Simulation summary

## monoclinic aluminum tin tantalum oxide AlSnTaO6 (P21)
r²SCAN+rVV10 results
net magnetic moment μ: 0.00 μB/atom

## trigonal Ti-Mn-Fe-Sn compound Ti2Mn2FeSn (P-3m1)
r2SCAN meta-GGA results
bulk modulus B: 94 GPa

## orthorhombic Fe2SBr2 (Cmc21)
r²SCAN+rVV10 results
density ρ: 4.83 g/cm³
E_compound − E_competing phases: 22 meV per atom
cohesive energy: 3.79 eV atom⁻¹

## tetragonal Zr-Fe-Co-Al compound ZrFe3Co8Al4 (P4/mmm)
r2SCAN meta-GGA results
formation enthalpy: -0.39 eV atom⁻¹

## trigonal W-Au-Bi compound W5AuBi (P3m1)
r2SCAN meta-GGA results
V/N: 18.6 Å^3/atom

## triclinic gallium ruthenium oxide Ga2RuO5 (P-1)
r2SCAN meta-GGA results
computed minimum direct energy gap: 0.53 eV

## WMoFe2 (R3m)
DFT (PBEsol) results
computed E_gap: 0.00 eV

## tetragonal Ru-Rh compound Ru3Rh (I4/mmm)
r2SCAN meta-GGA results
computed E_gap: 0.00 eV

## orthorhombic V-Sn compound VSn2 (Fddd), (010) facet
DFT (PBEsol) results
surface formation energy: 1.21 J/m^2

## orthorhombic hafnium silicide Hf7Si (Fmmm)
r2SCAN meta-GGA results
density ρ: 12.65 g/cm³
E_compound − E_competing phases: 49 meV per atom
cohesive energy: 6.40 eV atom⁻¹
DOS at the Fermi level: 0.49 per eV per atom

## tetragonal sodium iron nitride NaFe4N4 (I4/m), (310) facet
r2SCAN meta-GGA results
WF: 4.72 eV

## orthorhombic Ba2GeTe2Se2 (Pnma)
G₀W₀@r²SCAN (with r²SCAN's spin-orbit coupling added) results
computed direct bandgap Eg,dir (G0W0 with SOC): 2.08 eV
computed minimum direct gap minus fundamental gap from G0W0 with spin-orbit coupling: 0.00 eV